DFT results

With HSE06 ΔSCF on r²SCAN geometries, we obtain for an O atom (of a hydroxyl; neighbours Zn at 2.01 Å (which has 4 O), Zn at 2.03 Å (4 O), In at 2.19 Å (6 O); H at 1.004 Å; 1.0 Å from the defect) at interstitial H (charge +1; as a hydroxyl; nearest metals Zn at 2.4 Å, Zn at 2.4 Å, In at 2.6 Å, Zn at 2.7 Å and In at 2.9 Å) in melt-quenched amorphous InGaZnO₄ (quench rate 3 K/ps) (remark: a learned potential made the glass; without the cell's charged background, about 0.2 eV higher per unit of positive charge) an O 1s core-level binding energy shift relative to the O average in the defect-free film of 1.21 eV. Calculations on the reaction O-H* + Ru(dmbd)(CO)3 → O-Ru(CO)3(dmbd·H)* (Ru(dmbd)(CO)3 = tricarbonyl(2,3-dimethylbutadiene)ruthenium) at a full inhibitor layer of (dimethylamino)trimethylsilane (bound by SiMe3(NMe2) + H* → SiC3H9* + C2H7N; 2.8 per nm²) on amorphous SiO2 with 4.1 OH per nm² (1.45 nm² cell, gas at 10 Pa) with transition-state theory on HSE06-D3(BJ)//r²SCAN+rVV10 (remark: not checked against measurements; a higher saddle may lie on the way; one patch of a glass that a learned potential made; the slab has a lower form; with estimated vibrations) yield a log10 of the site-normalised net rate (s⁻¹) at 150 °C, parallel reactions not considered of -42.2, a log10 of the site-normalised net rate (s⁻¹) at 250 °C, parallel reactions not considered of -34.8 and a log10 of the site-normalised net rate (s⁻¹) at 350 °C, parallel reactions not considered of -30.2.